Re2CrMoO12 in I4/mmm by r2SCAN (remark: doubtful: the cell and its end members may not have kept one structure) -> ΔH_mix relative to ReMoO6 (P4/mmm) and ReCrO6 (P4/mmm) -16.96 meV atom⁻¹